Computed values

Formula, Symmetry, Method, Result
tetragonal ScCuIn5, "P4/mmm, tetragonal", r2SCAN meta-GGA, bare Drude plasma energy 5.73 eV; lowest unscreened intraband plasma energy over electric-field directions 5.49 eV; position of the lowest plasmon resonance 11.94 eV; plasmonic quality factor −ε1/ε2 at 633 nm 0.40; solar energy absorption of an opaque layer 30 %; fraction of daylight transmitted by a 10-nm-thick film 16 %
hexagonal Mg4Pt2InSi, "P-6m2, hexagonal", r2SCAN meta-GGA, compression modulus 98 GPa
tetragonal SrAuZnGe2, "I-4m2, tetragonal", r2SCAN meta-GGA, ρλ along the worst axis 21.1 ×10⁻¹⁶ Ω m²
hexagonal Rb3Ga2F9, "P63/mmc, hexagonal", r2SCAN shifted to the HSE06 gap, photon energy at which the direct absorption coefficient reaches 1 μm⁻¹ 8.39 eV; theoretical absorption edge offset above Eg 0.07 eV; photon energy at which the direct absorption coefficient reaches 10 μm⁻¹ 9.19 eV; α_dir(589 nm) 0.00 per μm; maximum theoretical PV efficiency for a 0.5-micrometer-thick absorber (direct absorption only) 0.0 %
rhombohedral FePd2Ag, "R3m, rhombohedral", r2SCAN meta-GGA, avg. Bader charge (Fe) 0.57 e; avg. Bader charge (Pd) -0.32 e; avg. Bader charge (Ag) 0.06 e
monoclinic NaSn2SbBr8, "P2/m, monoclinic", r2SCAN+rVV10 shifted to the HSE06 gap, real part of the refractive index for E ∥ b at 589 nm 2.48; principal refractive index at 589 nm (33° from a) 2.69; refractive index n for 589 nm light polarised at 31° to the c axis 2.72
cubic RuSeS, "P213, cubic", r2SCAN meta-GGA, electric field gradient (EFG) Vzz at ruthenium nuclei -4.98 ×10²¹ V/m²; (Vxx − Vyy)/Vzz at the Ru site 0.00; abs(CQ) for Ru 55.4 MHz; highest ν_NQR(Ru) 16.6 MHz; electric field gradient (EFG) Vzz at selenium nuclei 33.8 ×10²¹ V/m²; (Vxx − Vyy)/Vzz at the Se site 0.00
alunite (KAl3(SO4)2(OH)6), -, r2SCAN meta-GGA, electron density-of-states effective mass 0.50 m₀; conduction-band effective DOS at 300 K 9e+18 per cm³; energy separation to the next conduction band 2.12 eV; effective hole mass 2.6 m₀; hole DOS effective mass 6.1 m₀; valence-band effective DOS at 300 K 3.8e+20 per cm³
orthorhombic TlMnVS3, "Cmcm, orthorhombic", HSE06 hybrid DFT, theoretical bandgap energy 1.40 eV
tetragonal Nb6VMo, "I4/mmm, tetragonal", r2SCAN meta-GGA, Nb 4d partial density of states at the Fermi level per eV per Nb atom 0.96; V 3d partial density of states at the Fermi level per eV per V atom 1.23; Mo 4d partial density of states at the Fermi level per eV per Mo atom 0.64
cubic Sc2RuZn, "Fm-3m, cubic", r2SCAN meta-GGA, bare Drude plasma energy 4.68 eV; position of the lowest plasmon resonance 13.65 eV; solar energy absorption of an opaque layer 44 %; fraction of daylight transmitted by a 10-nm-thick film 26 %; average interband contribution to Im(ε) in the 800–2500 nm range 29
orthorhombic Ca3Pd2Zn, "Pnma, orthorhombic", r2SCAN meta-GGA, V/N 24.5 Å³ per atom